{"formula": "initially clean Si(100)-p(2×2) buckled-dimer surface with F at a coverage of 13.5 × 10¹⁴ cm⁻²", "case": "one impact of a neutral 15 eV Ar atom, incident along the normal, aimed at a point 0.1 Å from the highest atom, which is F, on a line that passes 0.10 Å from F 1.0 Å above the top and 1.01 Å from Si 0.2 Å below the top, slab at 0 K, at the moment of the greatest force on the projectile", "xc": "PBEsol on r2SCAN geometries", "remark": "not checked against measurements; one trajectory, not a mean", "PE vs. resting slab + distant projectile [eV]": 5.58}
{"formula": "hydroxylated monoclinic HfO2(-111), with 2.3 terminal OH and 2.3 bridging OH per nm²", "case": "one impact of a neutral 25 eV Ar atom, incident along the normal, on a line that passes 0.89 Å from O 1.8 Å below the top and 1.97 Å from O 1.3 Å below the top, slab at 0 K, at the moment of the greatest force on the projectile", "xc": "r2SCAN+rVV10 on r2SCAN geometries", "remark": "not checked against measurements; one trajectory, not a mean", "PE vs. resting slab + distant projectile [eV]": 12.97}